Computed values

Task: estimate the HSE06 result for Mn3Ge in I4/mmm (remark: doubtful: it includes the strain energy of another functional's geometry).
Answer: formation energy per atom 0.31 eV atom⁻¹

Q: What does SCAN give for CaSb2O4 in I4/mmm (on the lattice of CaIn2O4)?
A: The me* is 0.34 mₑ.

Task: estimate the PBEsol+DMFT result for LiVPtHg in F-43m.
Answer: maximum long-time d-shell magnetic moment in the paramagnetic phase 0.836 μB and maximum instantaneous local moment of a d shell 2.380 μB

Task: estimate the HSE06 result for post-perovskite MgSiO3.
Answer: calculated smallest direct gap 7.097 eV
In experiments on MgSiO3 (enstatite, Pbca), the band gap is 8.8 eV (300 K, normal-incidence specular reflectance).

Task: estimate the r2SCAN result for FeCo2B in Pnma (-1% biaxial strain in the (100) plane).
Answer: density of electronic states g(E) within roughly 0.4 eV on either side of the Fermi level 0.699 states/eV per atom, degree of spin polarisation around EF -60.15 % and max. atomic spin moment ms 2.738 μB

Task: estimate the PET-OMAD-S (machine-learned potential) result for CaInBr3 in R3m (constrained to the CaInCl3 lattice).
Answer: bulk modulus K 36 GPa

Task: estimate the vdW-DF-cx result for Hf3S5Te in P31m.
Answer: calculated smallest direct gap 1.105 eV

Q: What does r2SCAN give for MgGa2GeN4 in Pmm2 (on the lattice of MgGa2SnN4)?
A: The bulk modulus K is 118 GPa.

Task: estimate the PBEsol result for Ta2Co5NiAl4 in I4/mmm.
Answer: volume per atom 12.1 A^3/atom

Q: What does r2SCAN give for ZnSc2SnN4 in Pm?
A: The average Sc-site bond length (4 nearest neighbors) is 2.097 angstrom.

Q: What does PET-OMat-S (machine-learned potential) give for TiAg2Al in Fm-3m (remark: without LO-TO splitting)?
A: The highest Γ-point phonon frequency is 222 1/cm.

Task: estimate the r2SCAN result for Sc2FeIr2CoAl2 in P-4m2.
Answer: net spin moment 0.29 Bohr magnetons per atom

Task: estimate the r2SCAN result for PbZn5S6 in P3m1.
Answer: harmonic average of the effective mass of holes over crystal directions 0.568 mₑ

Task: estimate the MACE-MPA-0 (machine-learned potential) result for Ag3InP2O8 in C2/m ((001)-plane biaxial strain: +3%).
Answer: volume per atom 13.6 A^3/atom

Task: estimate the LDA result for Ga3AlNBi3 in Pmm2.
Answer: calculated electronic band gap 0.00 eV

Task: estimate the r2SCAN result for VRh in Pmma.
Answer: bulk modulus K 251 GPa